Simulation summary

compound, space group, system, functional, remark, result
the reaction Co(EtCp)* → Co* + (EtCp)* on Co/Si-terminated CoSi2(110), -, -, harmonic transition-state theory on rev-vdW-DF2, this method missed its lab check on barriers, "log10 of the forward rate constant in s⁻¹ (200 °C) 9.8; log10 of the forward rate constant in s⁻¹ (300 °C) 10.4; log10 of the forward rate constant in s⁻¹ (400 °C) 10.8; log10 of the backward rate constant in s⁻¹ (300 °C, per site at unit coverages) 7.2"
"Zn0.67Mg0.33O in the flat-layer P6_3/mmc-type hexagonal structure (planarity imposed), cation sites 4.17% occupied by Sn and 4.17% vacant for charge neutrality", -, "cell and ions relaxed to zero stress, single Zn28Mg16Sn2O48 SQS cell", r2SCAN+rVV10, -, mean Bader charge of Zn 1.30 e; mean Bader charge of Mg 1.74 e; mean Bader charge of Sn 2.45 e; mean Bader charge of O -1.44 e
rearranged NH2/NH-functionalized a-Si3N4 surface, -, "one impact of a neutral 5 eV Cl atom, normal incidence, aimed 0.1 Å from the highest Si atom, on a line passing 0.60 Å from H 0.7 Å above the top and 0.66 Å from N at the top, slab at 0 K, depth measured below the host's highest atom, negative above it", r2SCAN molecular dynamics, "one trajectory, not a mean; a learned potential made the glass", depth of the projectile (at 99.2 fs) -0.21 Å; depth of the projectile (at 115.4 fs) -0.17 Å; depth of the projectile (at 156.1 fs) -0.17 Å; depth of the projectile (at 196.1 fs) -0.02 Å; depth of the projectile (at 236.7 fs) 0.24 Å; depth of the projectile (at 277.3 fs) 0.38 Å
layered hexagonal (held flat) GaN with Gd on 33.3% of the cation sites, -, "clamped to the wurtzite phase's (0001) plane at -1% biaxial strain, one quasi-random Ga32Gd16N48 cell", r2SCAN, not checked against measurements, energy relative to the wurtzite film 371.5 meV per formula unit
"α-quartz SiO2(10-10) with 7.6 vicinal silanols per nm², after replacing 2.3 OH per nm² by F", -, "reaction OH(surface) + 1/2 F2(g) → F(surface) + 1/2 O2(g) + 1/2 H2(g), 1.31 nm² cell", r2SCAN+rVV10, not checked against measurements, mean reaction energy (from zero up to this coverage) -0.54 eV
silicon (001)-2x1 passivated with chlorine except at the sites involved, -, "reaction GeH3SiH3(g) → GeH3* + SiH3* (dissociative adsorption) at the two atoms of one dimer (bare Si and bare Si), calculated in a cell of 2.36 square nanometers", transition-state theory on HSE06-D3(BJ)//r2SCAN+rVV10, r2SCAN+rVV10 missed its lab check on barriers; a lower path may exist, "log10 of the rate constant of crossing the barrier in s⁻¹ (from the adsorbed state, 800 °C) 8.8; log10 of the rate constant of crossing the barrier in s⁻¹ (from the adsorbed state, 1000 °C) 9.4"
Ir(100) + 13.6 Cl/nm² (adsorbed on the bare surface), -, simulation cell with a 1.18 nm² cross-section parallel to the surface, rev-vdW-DF2//r2SCAN+rVV10, "a rebuilt layer, which a real surface needn't reach; r2SCAN+rVV10 missed its lab check on level shifts", work function 6.48 eV; change in work function from the unmodified surface 0.68 eV
Ni3Si, Pm-3m, "Ar trapped at a vacancy of Si, Ar next to 12 Ni, including the vacancy's formation, Ar taken from Ar gas, removed Si referred to the pure element", r2SCAN+rVV10 on rescaled r2SCAN geometries, not checked against measurements, solution energy (without zero-point energy) 8.93 eV; solution energy (with zero-point energy from r2SCAN) 8.96 eV
clean Mo(110) surface, -, "band of the umbrella of CH3 bonded to Ga and Mo (one mode per cell) at the reacting site after the step GaMe3 → GaMe2* + Me*, cell covering 1.1 square nanometres", r2SCAN+rVV10, not checked against measurements; the product may have lower forms, "infrared intensity (per cell, field normal to the surface) 0.2 km/mol"
amorphous In-Ga-Zn oxide (In:Ga:Zn = 3:1:2), -, "In atom (bonded to 5 O and 1 H; to 6 O without the defect; 1.87 Å from the defect) at an O vacancy with one H 4.0 Å away (charge -1; as H on metal; the missing O was bonded to 2 In and 2 Zn; the metals nearest to the vacant site are In at 1.3 Å, In at 1.7 Å, In at 2.8 Å, Zn at 3.8 Å and Ga at 3.8 Å)", HSE06 on r2SCAN geometries, "such values missed their lab check, which had only other elements; a learned potential made the glass; metals trap two of the electrons, and in HSE06 such forms are almost never as stable as charge +1", quadrupole coupling C_Q of ¹¹⁵In 121 MHz
zinc-blende SiGe, F-43m, "C on Si's site next to a vacancy of Ge, an ordered alloy, net spin 0 μB at charge 0 and 1 μB at charge -1", HSE06, the same atoms are lower as another defect; the spin is unsure; may be a broken-symmetry spin state; such values missed their lab check, emission width at 0 K (electron capture at charge 0) 0.06 eV; emission width at 0 K (hole capture at charge -1) 0.04 eV
Ta5N6, P63/mcm, "O trapped at a vacancy of Ta, energetically most favorable Ta site, O adjacent to 2 Ta and 4 N", r2SCAN+rVV10 on rescaled r2SCAN geometries, "not checked against measurements; the real crystal is probably full of vacancies, unlike this ideal one; includes the vacancy's move to another kind of site; a site further from the vacancy may bind it more", "binding energy of interstitial O to the vacancy (positive if they attract, without zero-point energy) -0.20 eV; binding energy of interstitial O to the vacancy (positive if they attract, with zero-point energy from r2SCAN) -0.19 eV"
"bare WC(0001), ending in W", -, "ordered monolayer of the carboxylic acid C9H18O2 (R-COOH → RCOO* + ½ H2, R = octyl), 3.9 × 10¹⁴ molecules/cm², 2 per cell", rev-vdW-DF2, "this kind of calculation missed its lab check; a carboxylate has bent over, and binds through its carbon too", "monolayer thickness (from the uncoated surface's top atom to the molecules', not counting H) 9.5 Å"
BN, F-43m, "Si on B's site next to a vacancy of B, charge 0, spin 1, about Cs symmetry", PBEsol on HSE06 geometries, -, net spin on all the B atoms 0.03 electrons; net spin on all the N atoms 1.96 electrons; net spin on all the Si atoms 0.01 electrons
Al3Sc, Pm-3m, "Y on Al's site, rich limits set by the pure elements or spontaneous vacancies, ignoring other compounds", PBEsol on r2SCAN geometries, not checked against measurements, "solution energy (Al-rich, Y from bulk Y) 1.74 eV; solution energy (Sc-rich, Y from bulk Y) 1.11 eV"
GaP (F-43m) with S on 3.12% of the P sites (7.7×10²⁰ cm⁻³), -, "periodic array of neutral dopants, at the undoped r2SCAN lattice, no spin-orbit coupling", r2SCAN, the same calculation in HSE06 missed its lab check, theoretical change in the band gap (undoped host with as many electrons in jellium) -0.009 eV